DFT results

Calculations on InSc2S(11-20) surface (space group R3m, No. 160) (5.3 Å thin film) with HSE06 (remark: doubtful: it includes the strain energy of another functional's geometry) yield a surface energy of 1.09 J/m2. Calculations on Sn3InSe4(110) surface (space group P4/mmm, No. 123) (5.9 Å thin film) with r2SCAN yield a surface energy of 0.13 J/m2. With r2SCAN, we obtain for the (100) surface of CdVO3 (space group Pnma) (14.3 Å film) a surface energy of 0.78 J/m2. Calculations on the (100) surface of BeAg2SnS4 (space group I-42m) (7.9 Å film) with PET-OMat-S (machine-learned potential) yield a surface energy of 0.65 J/m2. With r2SCAN, we obtain for InZnPS(11-20) surface (space group R3m, No. 160) (12.0 Å thin film) a surface energy of 0.55 J/m2. Calculations on WCo2Si2(100) surface (space group I4/mmm, No. 139) (3.5 Å thin film) with r2SCAN yield a surface energy of 2.26 J/m2. With r2SCAN, we obtain for the (010) surface of Ga3Al2P4Sb (space group Cm) (7.9 Å film) (remark: doubtful: the cell isn't fully relaxed) a surface energy of 0.81 J/m2. Calculations on InRu4Sc5(110) surface (space group P4/mmm, No. 123) (4.5 Å thin film) with r2SCAN yield a surface energy of 1.75 J/m2. With PBEsol, we obtain for Zn3CdS3Se(010) surface (space group Cm, No. 8) (9.8 Å thin film) a surface energy of 0.41 J/m2. With PET-MAD-S 1.6 (machine-learned potential), we obtain for AlPd7Ge2(100) surface (space group I4/mmm, No. 139) (8.0 Å thin film) a surface energy of 1.43 J/m2. Calculations on Pt5Rh(100) surface (space group Cmmm, No. 65) (7.8 Å thin film) with r2SCAN yield a surface energy of 2.12 J/m2. With PBEsol, we obtain for Co6TaTi5(010) surface (space group Cmmm, No. 65) (6.3 Å thin film) a surface energy of 2.02 J/m2. Calculations on the (100) surface of CrBO4 (space group I-4) (4.6 Å film) with HSE06 yield a surface energy of 0.53 J/m2. With r2SCAN, we obtain for Ni7Ti5(10-10) surface (space group P-3m1, No. 164) (4.1 Å thin film) a surface energy of 2.34 J/m2. With PBEsol, we obtain for U2PN2(11-20) surface (space group P-3m1, No. 164) (3.7 Å thin film) a surface energy of 1.70 J/m2. Calculations on the (10-10) surface of Mg3La3Pt2Pd (space group P-62m) (19.8 Å film) with PBEsol yield a surface energy of 1.11 J/m2. With HSE12+SOC, we obtain for the (111) surface of NbRh3 (space group Pm-3m) (6.7 Å film) (remark: doubtful: it includes the strain energy of another functional's geometry) a surface energy of 2.76 J/m2. With PET-OMat-S (machine-learned potential), we obtain for the (010) surface of ZnSnPSb (space group Cc) (4.2 Å film) a surface energy of 0.42 J/m2. Calculations on ZnPtSr(11-20) surface (space group P6_3/mmc, No. 194) (4.3 Å thin film) with AM05 yield a surface energy of 1.18 J/m2. Calculations on Mo4W5Nb(110) surface (space group P4/mmm, No. 123) (6.7 Å thin film) with r2SCAN yield a surface energy of 3.32 J/m2. With LDA, we obtain for Ni3Cu2Ge2(0001) surface (space group R-3m, No. 166) (12.3 Å thin film) a surface energy of 1.45 J/m2. With r2SCAN, we obtain for Ca2AsH(100) surface (space group P4/nmm, No. 129) (4.4 Å thin film) a surface energy of 0.54 J/m2. Calculations on Al2VTi(100) surface (space group I4/mmm, No. 139) (9.6 Å thin film) with PBEsol yield a surface energy of 1.94 J/m2. With rVV10, we obtain for AuNaI3(100) surface (space group C2/m, No. 12) (11.0 Å thin film) (remark: doubtful: it includes the strain energy of another functional's geometry) a surface energy of 0.19 J/m2. With PBEsol, we obtain for RuYSi(010) surface (space group Pnma, No. 62) (8.6 Å thin film) a surface energy of 1.83 J/m2. With r2SCAN, we obtain for CsCl-type IrYb(110) surface (9.3 Å thin film) a surface energy of 1.53 J/m2. With HSE06, we obtain for the (100) surface of Mg4Sn3 (space group Immm) (8.1 Å film) (remark: doubtful: it includes the strain energy of another functional's geometry) a surface energy of 0.63 J/m2. Calculations on NbCa2N3(001) surface (space group C2/c, No. 15) (10.5 Å thin film) with LDA (remark: doubtful: it includes the strain energy of another functional's geometry) yield a surface energy of 1.71 J/m2. With r2SCAN, we obtain for Ni2IrSc4(0001) surface (space group R-3m, No. 166) (14.4 Å thin film) a surface energy of 1.03 J/m2. Calculations on AlPtLa(001) surface (space group Pnma, No. 62) (15.6 Å thin film) with HSE06 (remark: doubtful: it includes the strain energy of another functional's geometry) yield a surface energy of 1.34 J/m2. With r2SCAN, we obtain for PtNbGe(010) surface (space group Pnma, No. 62) (5.9 Å thin film) a surface energy of 1.98 J/m2. With SevenNet-l3i5 (machine-learned potential), we obtain for ScYMg(100) surface (space group P4/nmm, No. 129) (6.7 Å thin film) a surface energy of 0.74 J/m2.